C2H4(ads) on CoSi(100) with Co/Si termination by optB88-vdW//rev-vdW-DF2 (remark: the same calculation in rev-vdW-DF2 missed its lab check) → Ead (negative = bound) -1.27 eV, energy of formation from CH4(g) and H2(g) 1.05 eV
C2H4 on bare CoSi2(111) terminated by a Si-Co-Si trilayer, molecular adsorbate, areal density 0.91 nm⁻² by r²SCAN+rVV10 (remark: distant slab atoms move, so it may depend on the cell's size) → surface deformation energy 0.76 eV, ΔE_def of the adsorbate 2.65 eV, E_int between the deformed adsorbate and surface -4.72 eV, adsorption energy contribution from nonlocal vdW correlation -0.25 eV, ΔZPE of adsorption 0.06 eV, top harmonic vibrational wavenumber of the adsorbate 3083 cm-1